First-principles data

compound, symmetry, theory, remark, result
Mn6ZnGaSn4, P6/mmm, MACE-MPA-0 (machine-learned potential), -, stiffness matrix element C44 49.37 GPa; polycrystalline Poisson's ratio ν (Hill average) 0.235; longitudinal wave velocity of the polycrystalline aggregate 4.221 km s⁻¹; transverse sound velocity vt of the polycrystalline aggregate 2.483 km s⁻¹; elastic Debye temperature θD 311.0 K
TaNbAl, I4mm, PET-OMat-S (machine-learned potential), -, stiffness matrix element C44 78.12 GPa; polycrystalline Poisson's ratio ν (Hill average) 0.322; longitudinal wave velocity of the polycrystalline aggregate 5.041 km s⁻¹; transverse sound velocity vt of the polycrystalline aggregate 2.584 km s⁻¹; elastic Debye temperature θD 331.2 K
PtAg2Cu3, P-6m2, EAM (force field), -, stiffness matrix element C44 25.70 GPa; polycrystalline Poisson's ratio ν (Hill average) 0.359; longitudinal wave velocity of the polycrystalline aggregate 3.640 km s⁻¹; transverse sound velocity vt of the polycrystalline aggregate 1.708 km s⁻¹; elastic Debye temperature θD 236.4 K
Ag2Zn3Al3, R32, PET-OMAD-S (machine-learned potential), -, stiffness matrix element C44 43.64 GPa; polycrystalline Poisson's ratio ν (Hill average) 0.326; longitudinal wave velocity of the polycrystalline aggregate 4.650 km s⁻¹; transverse sound velocity vt of the polycrystalline aggregate 2.361 km s⁻¹; elastic Debye temperature θD 315.6 K
AgCuZn2, P4/mmm, PET-OMAD-S (machine-learned potential), -, stiffness matrix element C44 74.08 GPa; polycrystalline Poisson's ratio ν (Hill average) 0.377
SrAuZn2Sn, I4mm, PET-MAD-S 1.6 (machine-learned potential), -, stiffness matrix element C44 19.43 GPa; polycrystalline Poisson's ratio ν (Hill average) 0.358; longitudinal wave velocity of the polycrystalline aggregate 3.330 km s⁻¹; transverse sound velocity vt of the polycrystalline aggregate 1.565 km s⁻¹; elastic Debye temperature θD 184.9 K
Al2NP, P3m1, PET-MAD-S 1.6 (machine-learned potential), -, stiffness matrix element C44 58.63 GPa; polycrystalline Poisson's ratio ν (Hill average) 0.281; empirically estimated Vickers hardness 9.577 GPa; longitudinal wave velocity of the polycrystalline aggregate 8.700 km s⁻¹; transverse sound velocity vt of the polycrystalline aggregate 4.797 km s⁻¹; elastic Debye temperature θD 646.8 K
half-Heusler ZrRuTe, -, N12, -, stiffness matrix element C44 70.60 GPa; polycrystalline Poisson's ratio ν (Hill average) 0.299; longitudinal wave velocity of the polycrystalline aggregate 5.352 km s⁻¹; transverse sound velocity vt of the polycrystalline aggregate 2.863 km s⁻¹; elastic Debye temperature θD 350.5 K
InAlO3, R3m, PET-OMAD-S (machine-learned potential), -, stiffness matrix element C44 104.1 GPa; polycrystalline Poisson's ratio ν (Hill average) 0.303; longitudinal wave velocity of the polycrystalline aggregate 7.302 km s⁻¹; transverse sound velocity vt of the polycrystalline aggregate 3.883 km s⁻¹; elastic Debye temperature θD 582.1 K
Sr2ZrTiN4, P4mm, SevenNet-l3i5 (machine-learned potential), -, stiffness matrix element C44 44.88 GPa; polycrystalline Poisson's ratio ν (Hill average) 0.348
Hf4GeSi, I422, PET-MAD-S 1.6 (machine-learned potential), -, stiffness matrix element C44 99.00 GPa; polycrystalline Poisson's ratio ν (Hill average) 0.212; longitudinal wave velocity of the polycrystalline aggregate 4.429 km s⁻¹; transverse sound velocity vt of the polycrystalline aggregate 2.678 km s⁻¹; elastic Debye temperature θD 331.1 K
Mg2Hg2ZnTe5, R3m, PET-OMat-S (machine-learned potential), -, stiffness matrix element C44 11.56 GPa; polycrystalline Poisson's ratio ν (Hill average) 0.330; longitudinal wave velocity of the polycrystalline aggregate 3.067 km s⁻¹; transverse sound velocity vt of the polycrystalline aggregate 1.545 km s⁻¹; elastic Debye temperature θD 158.5 K
ZrZnGa, F-43m, DFT (PBEsol), -, stiffness matrix element C44 49.84 GPa; ħω_p (directional average) 4.347 eV; directionally averaged resistivity–mean free path product 13.15 10⁻¹⁶ Ω m²; polycrystalline Poisson's ratio ν (Hill average) 0.306; longitudinal wave velocity of the polycrystalline aggregate 4.961 km s⁻¹; transverse sound velocity vt of the polycrystalline aggregate 2.621 km s⁻¹
LaYCu2Si2, P-3m1, PET-MAD-S 1.6 (machine-learned potential), -, stiffness matrix element C44 44.12 GPa; polycrystalline Poisson's ratio ν (Hill average) 0.265; longitudinal wave velocity of the polycrystalline aggregate 5.028 km s⁻¹; transverse sound velocity vt of the polycrystalline aggregate 2.844 km s⁻¹; elastic Debye temperature θD 346.4 K
CsBaP, P4/nmm, PET-OMat-S+D3(BJ) (machine-learned potential), -, stiffness matrix element C44 2.28 GPa; polycrystalline Poisson's ratio ν (Hill average) 0.351
Hg3Zn2Se5, R3m, SevenNet-0 (machine-learned potential), -, stiffness matrix element C44 10.22 GPa; polycrystalline Poisson's ratio ν (Hill average) 0.372; longitudinal wave velocity of the polycrystalline aggregate 3.080 km s⁻¹; transverse sound velocity vt of the polycrystalline aggregate 1.390 km s⁻¹; elastic Debye temperature θD 154.0 K
TaW, Fd-3m, DFT (r2SCAN), -, stiffness matrix element C44 69.00 GPa; polycrystalline Poisson's ratio ν (Hill average) 0.363; longitudinal wave velocity of the polycrystalline aggregate 4.495 km s⁻¹; transverse sound velocity vt of the polycrystalline aggregate 2.084 km s⁻¹; elastic Debye temperature θD 272.8 K
MgZn4S4Te, R3m, MACE-MPA-0 (machine-learned potential), -, stiffness matrix element C44 18.79 GPa; polycrystalline Poisson's ratio ν (Hill average) 0.322; longitudinal wave velocity of the polycrystalline aggregate 4.626 km s⁻¹; transverse sound velocity vt of the polycrystalline aggregate 2.372 km s⁻¹; elastic Debye temperature θD 280.1 K
Ba2CrO4, I4/mmm, SevenNet-l3i5 (machine-learned potential), -, stiffness matrix element C44 36.87 GPa; polycrystalline Poisson's ratio ν (Hill average) 0.303; longitudinal wave velocity of the polycrystalline aggregate 4.519 km s⁻¹; transverse sound velocity vt of the polycrystalline aggregate 2.402 km s⁻¹; elastic Debye temperature θD 319.3 K
SrCa3Zn2, P4mm, PET-OMat-S (machine-learned potential), -, stiffness matrix element C44 15.27 GPa; polycrystalline Poisson's ratio ν (Hill average) 0.231; longitudinal wave velocity of the polycrystalline aggregate 3.745 km s⁻¹; transverse sound velocity vt of the polycrystalline aggregate 2.216 km s⁻¹; elastic Debye temperature θD 229.7 K
Sc2RuFe, P4/mmm, hybrid DFT (HSE06), doubtful, stiffness matrix element C44 56.10 GPa; polycrystalline Poisson's ratio ν (Hill average) 0.262; longitudinal wave velocity of the polycrystalline aggregate 5.740 km s⁻¹; transverse sound velocity vt of the polycrystalline aggregate 3.260 km s⁻¹; elastic Debye temperature θD 418.1 K
Ti3MoAl2, P-3m1, PET-MAD-S 1.6 (machine-learned potential), -, stiffness matrix element C44 58.32 GPa; polycrystalline Poisson's ratio ν (Hill average) 0.294; longitudinal wave velocity of the polycrystalline aggregate 6.482 km s⁻¹; transverse sound velocity vt of the polycrystalline aggregate 3.504 km s⁻¹; elastic Debye temperature θD 462.8 K
In2Ga3P4Sb, R3m, DFT (PBEsol), -, stiffness matrix element C44 33.01 GPa; polycrystalline Poisson's ratio ν (Hill average) 0.275; empirically estimated Vickers hardness 5.391 GPa; longitudinal wave velocity of the polycrystalline aggregate 4.915 km s⁻¹; transverse sound velocity vt of the polycrystalline aggregate 2.738 km s⁻¹; elastic Debye temperature θD 315.3 K
BeOsSi, I4mm, MACE-MPA-0 (machine-learned potential), -, stiffness matrix element C44 172.4 GPa; polycrystalline Poisson's ratio ν (Hill average) 0.261; longitudinal wave velocity of the polycrystalline aggregate 6.611 km s⁻¹; transverse sound velocity vt of the polycrystalline aggregate 3.761 km s⁻¹; elastic Debye temperature θD 554.0 K